crystal	space group	case	method	remark	result
zircon-type hafnium orthosilicate	-	point defect H_i, charge +1, C1 symmetry, local vibrational mode: the 2nd highest of 4, a bend or wag of H across its bond to O	r2SCAN meta-GGA	-	mode kinetic energy fraction on the defect H 0.90; normalized kinetic energy distribution (KED) weight in the mode for a neighboring O atom 1.00 Å away from the defect's H 0.05; mode KE fraction on one nearby Si 0.02; polar angle θ of the displacement relative to c (defect H) 65 °
Si (elemental silicon)	-	O_i–B_Si center, charge -1, C1 but nearly Cs symmetry, local vibrational mode: the 4th highest of 5	r2SCAN meta-GGA	-	fraction of the mode's kinetic energy on a Si atom 1.61 Å from the defect's O atom 0.42; fraction of the mode's kinetic energy on a Si atom 1.62 Å from the defect's O atom 0.41; mode kinetic energy fraction on the defect B 0.12
β-gallia	-	point defect C_i, charge +2, C1 symmetry, local vibrational mode: the 3rd highest of 3	r2SCAN meta-GGA	may lie within the host's longitudinal optical band	normalized kinetic energy distribution (KED) weight in the mode for a neighboring O atom 1.31 Å away from the defect's C 0.32; normalized kinetic energy distribution (KED) weight in the mode for a neighboring O atom 1.26 Å away from the defect's C 0.31; mode kinetic energy fraction on the defect C 0.16; mode KE fraction on one nearby O 0.08
monoclinic hafnium dioxide	-	W_Hf–C_O center, charge -2, at a 4-fold site of O, C1 symmetry, local vibrational mode: the only one	r2SCAN meta-GGA	may lie within the host's longitudinal optical band	mode kinetic energy fraction on the defect C 0.82
4H-carborundum	P63mc, #186	O_i–Si_C center, 4H polytype, charge +2, C1 symmetry, local vibrational mode: the 5th highest of 5, shared by the defect's O and Si, in a phonon gap	r2SCAN meta-GGA	-	mode kinetic energy fraction on the defect O 0.37; mode kinetic energy fraction on the defect Si 0.19; fraction of the mode's kinetic energy on one Si atom 2.19 Å from the defect Si atom 0.08; fraction of the mode's kinetic energy on one Si atom 2.10 Å from the defect Si atom 0.03; fraction of the mode's kinetic energy on a C atom 2.32 Å from the defect's Si atom 0.03; fraction of the mode's kinetic energy on a C atom 2.04 Å from the defect's Si atom 0.02
alpha-quartz SiO2	P3221	C on Si's site next to interstitial H, charge +1, C1 symmetry, local vibrational mode: the 3rd highest of 6	r2SCAN meta-GGA	-	mode kinetic energy fraction on the defect C 0.66; normalized kinetic energy distribution (KED) weight in the mode for a neighboring O atom 1.29 Å away from the defect's C 0.13; normalized kinetic energy distribution (KED) weight in the mode for a neighboring O atom 1.28 Å away from the defect's C 0.13; normalized kinetic energy distribution (KED) weight in the mode for a neighboring O atom 1.27 Å away from the defect's C 0.03; polar angle θ of the displacement relative to c (defect C) 67 °
GaN (gallium(III) nitride)	-	H_i–Al_Ga center, charge +1, Cs symmetry, local vibrational mode: the highest of 6, mainly a stretch of N-H	r2SCAN meta-GGA	-	mode kinetic energy fraction on the defect H 0.94; normalized kinetic energy distribution (KED) weight in the mode for a neighboring N atom 1.01 Å away from the defect's H 0.06; polar angle θ of the displacement relative to c (defect H) 0 °
β-trisilicon tetranitride	-	P_Si–C_Si center, charge -3, C1 symmetry, local vibrational mode: the 5th highest of 5 found about its light atoms, in a phonon gap	r2SCAN meta-GGA	the defect has a further local mode, which wasn't calculated; further local modes may be missing; may lie within the host's longitudinal optical band	mode kinetic energy fraction on the defect P 0.02
molybdenite (molybdenum(IV) sulfide)	P63/mmc, #194	point defect H_i, 2H polytype, at the measured lattice, charge 0, Cs symmetry, local vibrational mode: the highest of 3, mainly a stretch of S-H	r2SCAN meta-GGA	-	mode kinetic energy fraction on the defect H 0.97; normalized kinetic energy distribution (KED) weight in the mode for a neighboring S atom 1.40 Å away from the defect's H 0.02; polar angle θ of the displacement relative to c (defect H) 44 °
HfZrO4	Pc	vacancy of O next to interstitial H, polar orthorhombic phase, Hf and Zr in alternate (001) planes, charge -3, at a 3-fold site of O, C1 symmetry, local vibrational mode: the highest of 3	r2SCAN meta-GGA	-	mode kinetic energy fraction on the defect H 0.99
monoclinic ZrO2	P21/c	Sr on Zr's site next to interstitial H, charge -1, C1 symmetry, local vibrational mode: the highest of 2, mainly a stretch of O-H	r2SCAN meta-GGA	the structure may be metastable in r2SCAN	mode kinetic energy fraction on the defect H 0.94; normalized kinetic energy distribution (KED) weight in the mode for a neighboring O atom 0.98 Å away from the defect's H 0.06
Ge (germanium)	-	Si_Ge–N_Ge center, at the measured lattice, charge +1, C3v symmetry, local vibrational mode: the 3rd highest of 4, shared by the defect's N and Si, 2-fold degenerate	r2SCAN meta-GGA	-	mode kinetic energy fraction on the defect N 0.37; mode kinetic energy fraction on the defect Si 0.28; fraction of the mode's kinetic energy on a Ge atom 2.48 Å from the defect's Si atom (largest fraction among 3 such atoms) 0.05; kinetic energy fraction of the mode localized on the 2nd largest contributor of the 3 Ge neighbors at 2.48 Å from the defect Si 0.04; 3rd largest fractional contribution to the mode kinetic energy among the 3 Ge neighbors 2.48 Å away from the Si of the defect 0.04; fraction of the mode's kinetic energy on a Ge atom 2.20 Å from the defect's N atom (largest fraction among 3 such atoms) 0.03
α-Al2O3	R-3c	C on Al's site next to a vacancy of O, charge +3, C1 symmetry, local vibrational mode: the 2nd highest of 3	r2SCAN meta-GGA	-	mode kinetic energy fraction on the defect C 0.74; normalized kinetic energy distribution (KED) weight in the mode for a neighboring O atom 1.30 Å away from the defect's C 0.14; normalized kinetic energy distribution (KED) weight in the mode for a neighboring O atom 1.29 Å away from the defect's C 0.10; polar angle θ of the displacement relative to c (defect C) 89 °
InGaZnO4	P2/m	interstitial O next to interstitial O, Ga and Zn ordered in rows, charge -2, C1 symmetry, local vibrational mode: the 2nd highest of 2	r2SCAN meta-GGA	the structure may be metastable in r2SCAN; may depend on the cell's size and k-points	kinetic energy distribution (KED) fraction of the mode for the defect O nearest Ga 0.71; fractional contribution of a nearby oxygen atom to the kinetic energy of the mode (greater of 2 such contributions) 0.07; mode kinetic energy fraction on the smaller contributor of 2 nearby O atoms 0.07; fraction of the mode's kinetic energy on a Ga atom 1.84 Å from the defect's O atom 0.03
AlN (aluminium nitride)	-	point defect H_i, charge -1, C3v symmetry, local vibrational mode: the highest of 2, 2-fold degenerate	r2SCAN meta-GGA	-	mode kinetic energy fraction on the defect H 0.97
zinc-blende SiGe	-	point defect C_i, an ordered alloy, charge -1, Cs symmetry, local vibrational mode: the highest of 3	r2SCAN meta-GGA	-	mode kinetic energy fraction on the defect C 0.83; fraction of the mode's kinetic energy on a Si atom 1.77 Å from the defect's C atom 0.09; fraction of the mode's kinetic energy on a Si atom 1.78 Å from the defect's C atom 0.08; vibration angle of the defect's C atom from a ⟨110⟩ direction 6 °